First-principles data

- amorphous InZnO_x (In/Zn = 1/5), O atom (neighbours Zn at 1.98 Å (which has 4 O), Zn at 2.00 Å (4 O), In at 2.08 Å (5 O), In at 2.29 Å (6 O)), sample 5, generated by quenching, no defect introduced: HSE06 ΔSCF on r²SCAN geometries (remark: not checked against measurements; a learned potential made the glass) ΔBE(O 1s) relative to the O mean in the defect-free film -0.19 eV
- pristine Ag(111), ordered monolayer of the thiol C6HF5S (R-SH → RS* + ½ H2, R = pentafluorophenyl), 2-molecule cell, 3.97 molecules/nm²: optB88-vdW on rev-vdW-DF2 geometries (remark: this kind of calculation missed its lab check; without the metal adatoms that real thiolates bind; such changes were mostly too negative; noisy by about 0.05 eV) Φ_coated − Φ_uncoated 1.09 eV